Computed values

Compound, Symmetry, Functional, Result
Tl2ReCl6, Fm-3m, r²SCAN+rVV10 shifted to the HSE06 gap, RI (long-wavelength limit) 2.09; electronic contribution to the dielectric constant 4.37; index of refraction n for 589 nm light 2.17; Abbe's number 16; direct-transition absorption onset at α = 1 × 10⁴ cm⁻¹ 3.10 eV; calculated offset of the absorption onset above the band gap 0.43 eV
Ca4AgAu3, I4/mmm, r2SCAN, worst-axis resistivity scaling figure of merit ρ0 × λ 10.5 ×10⁻¹⁶ Ω m²
VFe4Ga, C2/m, r2SCAN, ⟨V_Bader⟩(V) 10.4 Å3; ⟨V_Bader⟩(Fe) 12.4 Å3; ⟨V_Bader⟩(Ga) 13.7 Å3
CsHoCoSe3, Cmcm, r²SCAN+rVV10, 11 component of the elastic stiffness tensor in Voigt notation 72.8 GPa; 12 component of the elastic stiffness tensor in Voigt notation 16.5 GPa; 13 component of the elastic stiffness tensor in Voigt notation 11.5 GPa; 22 component of the elastic stiffness tensor in Voigt notation 39.6 GPa; 23 component of the elastic stiffness tensor in Voigt notation 15.3 GPa; 33 component of the elastic stiffness tensor in Voigt notation 83.2 GPa
V13Cr3, Amm2, r2SCAN, vanadium 3d occupation number per atom 4.0; band center ε_3d − EF of occupied V states -1.43 eV; chromium 3d occupation number per atom 5.2; band center ε_3d − EF of occupied Cr states -1.80 eV
Rb3FeO3, C2/m, r²SCAN+U, band gap pressure coefficient 65.1 meV/GPa; calculated band gap volume deformation potential -2.50 eV; calculated derivative of the smallest direct gap with respect to ln V -2.50 eV; logarithmic volume derivative of the magnetic moment 0.04; K 38.4 GPa
V2Ru5GaB2, P4/mbm, r2SCAN, ⟨V_Bader⟩(V) 9.9 Å3; ⟨V_Bader⟩(Ru) 15.4 Å3; ⟨V_Bader⟩(Ga) 10.7 Å3; ⟨V_Bader⟩(B) 6.8 Å3
MnO2 (manganese dioxide), R-3m, r²SCAN+U+rVV10, shortest Mn–O distance 1.90 angstrom
antifluorite magnesium germanide, -, r2SCAN, Bader partial charge averaged over Mg sites 1.55 e; Bader partial charge averaged over Ge sites -3.10 e
Ca3N, P63/mcm, r²SCAN+rVV10, ⟨V_Bader⟩(Ca) 27.3 Å3; ⟨V_Bader⟩(N) 22.7 Å3
K2SrPaS4, P2/m, HSE06, calculated Eg^dir 2.12 eV
SrCuScTe2S, Cmcm, r2SCAN, formation enthalpy -1.47 eV per atom